DFT results

BaPt<sub>3</sub>Ge<sub>2</sub> in C2/m; r2SCAN; DOS(E<sub>F</sub>) (with SOC): 0.50 per eV per atom
HfFe<sub>8</sub>Al<sub>3</sub> in P3m1; r2SCAN; DOS(E<sub>F</sub>) (with SOC): 0.49 per eV per atom; binding energy per atom relative to free atoms (SOC included): 4.59 eV per atom
Hf<sub>2</sub>VTe<sub>6</sub> in C2/m; r2SCAN+rVV10; DOS(E<sub>F</sub>) (with SOC): 0.31 per eV per atom
TaMnRuGa in F-43m; r2SCAN; DOS(E<sub>F</sub>) (with SOC): 0.49 per eV per atom
NiCr<sub>2</sub>Te<sub>4</sub> in Fd-3m; r2SCAN; DOS(E<sub>F</sub>) (with SOC): 0.59 per eV per atom
Mg3PdBi in P21/m; r2SCAN; DOS(E<sub>F</sub>) (with SOC): 0.29 per eV per atom
Ba<sub>12</sub>Au<sub>6</sub>Zn in Im-3; r2SCAN; DOS(E<sub>F</sub>) (with SOC): 0.92 per eV per atom
KOs2O6 in Fd-3m; r2SCAN; DOS(E<sub>F</sub>) (with SOC): 0.33 per eV per atom; binding energy per atom relative to free atoms (SOC included): 5.04 eV per atom
Ti<sub>2</sub>Ni<sub>2</sub>PdPtAl<sub>2</sub> in P-4m2; r2SCAN; DOS(E<sub>F</sub>) (with SOC): 0.81 per eV per atom
Sr<sub>2</sub>Ir<sub>4</sub>Ge<sub>3</sub>As in P-4m2; r2SCAN; DOS(E<sub>F</sub>) (with SOC): 0.39 per eV per atom
Ta<sub>3</sub>VMn<sub>4</sub> in P4/mmm; r2SCAN; DOS(E<sub>F</sub>) (with SOC): 0.41 per eV per atom; binding energy per atom relative to free atoms (SOC included): 5.12 eV per atom
Ba6Au5 in Immm; r2SCAN; DOS(E<sub>F</sub>) (with SOC): 0.88 per eV per atom